Compound	Space group	Case	Functional	Remark	Result	experiment
HfCuZn	P-6m2	neutral Cu-on-Hf antisite, 36-atom cell	v2-sregTM	-	N(E) within ~0.4 eV of EF 0.690 states/eV per atom	-
monoclinic In4BSb5	Cm	neutral V_Sb center (next to 4 In), 30 atoms per supercell, pure elements as reference	r²SCAN	-	energy of formation 2.27 eV	-
GaAlS3	Cmc21	-	PBEsol+D3	doubtful	me* 0.44 m_0	-
ZrV2Te6	-	sheet	HISS	-	maximum atom-resolved spin moment 2.072 μ_B	-
orthorhombic GeO (germanium(II) oxide)	Imm2	-	SevenNet-l3i5 (machine-learned potential)	doubtful: it includes the strain energy of another functional's geometry	ΔHf -1.09 eV per atom	GeO (phase not stated): formation enthalpy = -261.9 kJ/mol (298 K)
trigonal IrCo3Ni2	P3m1	(11-20) surface plane, 3.8-Å-thick slab	r²SCAN	-	magnetic moment 1.43 Bohr magnetons per atom	-
rhombohedral Sr3ZnPtO6	R-3c	Sb_Pt center, on 1 of 4 sublattice sites	LDA	doubtful: it includes the strain energy of another functional's geometry	ΔE_sub 0.49 eV	-
cubic Mg2ZrRh	F-43m	-	LDA (VWN)	-	N(E) within ~0.4 eV of EF 0.872 states/eV per atom	-
monoclinic Ca2RuRhO6	C2/m	(110) surface plane, 11.9-Å-thick slab	SevenNet-0 (machine-learned potential)	-	surface energy 1.12 J/m²	-
rhombohedral GeSb2Te4 (GST124)	R3m	-	r²SCAN	-	calculated maximum gap around the Fermi energy 0.271 eV; calculated HOMO-LUMO energy gap ΔEHL 0.271 eV	-
trigonal NbMo2	P-3m1	-	PBEsol	-	N(E) within ~0.2 eV of EF 0.579 states/eV per atom; Voigt–Reuss–Hill shear modulus 106.3 GPa; Young's modulus (Voigt–Reuss–Hill average) 278.9 GPa; c11 382.0 GPa; c12 167.3 GPa; c13 191.4 GPa	-
In3Ga2AlSb6	P2	neutral Al-on-Ga antisite, 24-atom cell, from the pure elements	SevenNet-l3i5 (machine-learned potential)	-	energy of formation -0.07 eV	-
orthorhombic Fe2Pd6Au	Fmmm	neutral Pd_Fe center, 27 atoms per supercell, pure elements as reference	r²SCAN	-	energy of formation 0.18 eV	-
CoNiMn2	P4/mmm	-	AM05	doubtful: it includes the strain energy of another functional's geometry	ΔH_mix relative to NiMn (Pm-3m) and CoMn (Pm-3m) 6.796 meV per atom	-
hexagonal Cu2Si	P-62m	(10-10) surface plane, 4.0-Å-thick slab	LDA	doubtful	N(E) within ~0.2 eV of EF 0.482 states/eV per atom	-
rhombohedral Cr2ZnC	R-3m	-	PBEsol	-	N(E) within ~0.2 eV of EF 0.965 states/eV per atom; mean magnitude of the group velocity on the Fermi surface 2.449 10⁵ m/s	-
tetragonal Al2SiTe	I-42d	-	HISS	-	calculated band-gap energy 1.82 eV	-
Ti5MoMn6	-	slab cut parallel to the (001) plane, ~12 Å slab cut parallel to {110} of the cubic parent structure, with Nb occupying the outermost Ti sites	PBEsol	-	average nearest-neighbor distance 2.518 Å; thickness between the outermost atoms 10.64 Å; substituent–host NN distance in the slab 2.550 Å	-
SrAuSi	P-6m2	Pb substituting for Si, 1 in 8	MACE-MPA-0 (machine-learned potential)	-	ΔE_sub 0.44 eV	-
Bi2Si3O9	P63/m	V substituting for Bi, 1 in 4	PBEsol	-	total magnetic moment per cell 1.999 μ_B; maximum atom-resolved spin moment 1.810 μ_B	-
ilmenite cadmium metastannate	R-3	H_O center, on 1 of 24 sublattice sites	SevenNet-0+D3(BJ) (machine-learned potential)	-	ΔE_sub 3.27 eV	-
trigonal Na3ScBr6	P-31c	(0001) surface plane, 6.5-Å-thick slab	CHGNet 0.3.0 (machine-learned potential)	-	surface energy 0.10 J/m²	-
tetragonal BaZn2AsSb	P4/nmm	(100) surface plane, 7.3-Å-thick slab	mBEEF	doubtful: it includes the strain energy of another functional's geometry	surface energy 0.44 J/m²	-
orthorhombic BaYAgSe3	Cmcm	(110) surface plane, 4.0-Å-thick slab	HSE06	-	E_vac − E_VBM 5.06 eV	-